Calculated properties

Crystal  Space group  Case  Method  Remark  Result
monoclinic hafnium(IV) oxide  -  S-Sr pair (SO–SrHf), in its lowest form at each charge  HSE06  not checked against measurements  minimum principal component of the elastic dipole tensor, charge state -2, Fermi level at the valence band maximum (positive for expansion) 8.9 eV; elastic dipole tensor, middle principal component, q = -2, EF at VBM, positive if the defect expands the lattice 29.3 eV; highest principal component of the elastic dipole tensor, P_max (charge state -2, Fermi level at the valence band maximum, positive for expansion of the host) 40.7 eV
a single H adatom on bare WC(0001), ending in W  -  -  rev-vdW-DF2  the same calculation in r2SCAN+rVV10 missed its lab check on barriers  adatom migration barrier for hopping in the most favourable direction 0.359 eV
amorphous In-Ga-Zn oxide (In:Ga:Zn = 4:1:1)  -  O atom (bonded to 4 In; 2.99 Å from the defect) at an O vacancy with one H 3.5 Å away (charge -1; as H on metal; the missing O was bonded to 2 In and 1 Ga; the metals nearest to the vacant site are In at 1.7 Å, In at 1.8 Å, In at 2.1 Å, In at 3.0 Å and In at 3.6 Å)  LAK on r2SCAN geometries  such values missed their lab check; a learned potential made the glass; it may ionize in a larger cell; metals trap two of the electrons, and in HSE06 such forms are almost never as stable as charge +1  ¹⁷O quadrupolar coupling constant C_Q 1.95 MHz
monoclinic gallium sesquioxide  -  Be-In pair (BeGa–InGa), charge 0, spin 1/2, on the Ga site with 4 O at a mean 1.84 Å and the Ga site with 6 O at a mean 2.00 Å, about C1 symmetry, nucleus: O with 1 Be at 1.61 Å and 2 Ga at 1.83 to 1.94 Å, 2.55 Å from the atom with the most spin  HSE06  -  ¹⁷O A-tensor eigenvalue of smallest magnitude 1.32 MHz; ¹⁷O HFC principal value Aii (second largest in magnitude) 1.46 MHz; ¹⁷O HFC principal value Aii (greatest in magnitude) -26.1 MHz; core spin-polarisation contribution to A_iso(¹⁷O) 7.55 MHz
amorphous Ga-Zn oxide (Ga:Zn = 1:5)  -  O atom (bonded to 1 Ga and 3 Zn; 2.66 Å from the defect) at an O vacancy holding two H (charge 0; as two H on metals; the missing O was bonded to 1 Ga and 3 Zn; nearest metals Ga at 1.6 Å, Zn at 2.1 Å, Zn at 2.2 Å, Zn at 3.0 Å and Zn at 3.5 Å)  LAK on r2SCAN geometries  such values missed their lab check; a learned potential made the glass; includes a lasting rearrangement of the glass  ¹⁷O quadrupolar coupling constant C_Q -2.41 MHz
bilayer of HfSSe (S-Hf-Se from the bottom) on HfSSe (Se-Hf-S from the bottom) in AcB AcB stacking  -  sites lettered from the bottom, anions in capitals  LDA  not checked against measurements  valence band edge referenced to the upper vacuum level -5.797 eV; conduction band edge with respect to the vacuum level above the slab -5.388 eV
Al(CH3)2Cl adsorbate on the Al/Ir-terminated IrAl(110) slab with a pre-existing Ir adlayer of 15.6 atoms nm⁻²  -  1.02 nm² cell  rev-vdW-DF2  a bond is so stretched that an adsorbate may be little more than its pieces; an adsorbed state may be short-lived; it may split as it lands  shortest Al-Ir distance (adsorbate Al, surface Ir) 2.44 Å; shortest C-Ir distance (adsorbate C, surface Ir) 2.12 Å; shortest H-Ir distance (adsorbate H, surface Ir) 1.93 Å; shortest Cl-Ir distance (adsorbate Cl, surface Ir) 2.48 Å; intra-adsorbate C–H bond length 1.16 Å; intra-adsorbate Al–C bond length 1.95 Å
elemental tantalum (Ta)  Im-3m  Pd substituting for Ta at a ⟨100⟩ edge dislocation, Burgers vector ⟨100⟩, line along ⟨011⟩, glide plane (011), one defect per 9.3 Å of line  r2SCAN on PBEsol geometries  this method missed its lab check  Eb to the dislocation, positive if attractive 0.85 eV
gaseous W(PF3)4  -  name: tetrakis(trifluorophosphine)tungsten  G0W0@ωB97X-D3(BJ)//ωB97X-D3(BJ)  not checked against measurements  ionisation energy of occupied level 1, counted from the highest, degenerate levels grouped 8.7 eV; ionisation energy of occupied level 2, counted from the highest, degenerate levels grouped 8.9 eV; ionisation energy of occupied level 3, counted from the highest, degenerate levels grouped 12.4 eV; ionisation energy of occupied level 4, counted from the highest, degenerate levels grouped 12.8 eV; ionisation energy of occupied level 5, counted from the highest, degenerate levels grouped 13.3 eV; ionisation energy of occupied level 6, counted from the highest, degenerate levels grouped 14.8 eV
a-Ga-Zn-O (cation ratio Ga:Zn = 2:1)  -  O atom (bonded to 3 Ga at 1.86 to 1.92 Å), defect-free, quenched sample 8  r2SCAN  such values missed their lab check; a learned potential made the glass  ¹⁷O quadrupolar coupling constant C_Q 6.27 MHz; electric-field-gradient (EFG) asymmetry η 0.05
non-crystalline In–Ga–Zn oxide with [In]:[Ga]:[Zn] = 1:4:1  -  In atom (bonded to 5 O; 3.87 Å from the defect) at an O vacancy (charge 0; the missing O was bonded to 3 Ga; nearest metals Ga at 1.4 Å, Ga at 1.7 Å, Ga at 2.4 Å, Ga at 3.5 Å and In at 3.6 Å)  r2SCAN  such values missed their lab check, which had only other elements; a learned potential made the glass  ¹¹⁵In quadrupolar coupling constant C_Q 123 MHz; electric-field-gradient (EFG) asymmetry η 0.07
monoclinic zirconium(IV) oxide  -  As substituting for O (AsO), on the O site with 3 Zr neighbours at a mean 2.09 Å, net spin 1 μB at charge +6 and 0 μB at charge +5, in a metastable form at charge +5  DD-r2SCAN  it has rearranged away from the named sites; one charge is never the lowest (negative U); an unsure charge correction; such values missed their lab check  photoluminescence linewidth at 0 K for recombination of a conduction-band electron with the defect in charge state +6 0.58 eV